Computed values

According to r²SCAN, an O atom (bonded to 2 In, 1 Ga and 1 Zn; 2.71 Å from the defect) at an O vacancy holding one H (charge +1; as H on metal; the missing O was bonded to 1 In, 1 Ga and 1 Zn; nearest metals Ga at 1.7 Å, Zn at 2.1 Å, In at 2.1 Å, In at 3.6 Å and In at 3.8 Å) in amorphous In-Ga-Zn-O (In:Ga:Zn = 2:1:1) (remark: not checked against measurements; a learned potential made the glass; without the cell's charged background, about 0.2 eV higher per unit of positive charge; with the core hole its sign may differ) has an initial-state contribution to the O 1s binding energy shift from the average over O atoms in the defect-free film of 0.16 eV and an initial-state chemical shift of the O 1s XPS binding energy from the same atom's defect-free value of -0.04 eV.